Computed values

Within r²SCAN, InP (F-43m) with Bi on 3.12% of the P sites (6.1×10²⁰ cm⁻³) (periodic array of neutral dopants, at the undoped r2SCAN+rVV10 lattice, site symmetry -43m) (remark: not checked against measurements) is found to have a mean nearest-neighbor distance of Bi of 2.784 Å, a displacement of Bi from the lattice site of 0.00 Å and a mean nearest-neighbor distance of the replaced atom in the undoped host of 2.549 Å. Fd-3m Si_(1−x)Bi_x with x = 1.85% (9.2×10²⁰ substitutional Bi atoms per cm³) (periodic array of neutral dopants, at the undoped r2SCAN lattice, site symmetry -43m) was studied in r²SCAN (remark: not checked against measurements), where its mean nearest-neighbor distance of Bi equals 2.609 Å, its displacement of Bi from the lattice site equals 0.00 Å and its mean nearest-neighbor distance of the replaced atom in the undoped host equals 2.357 Å.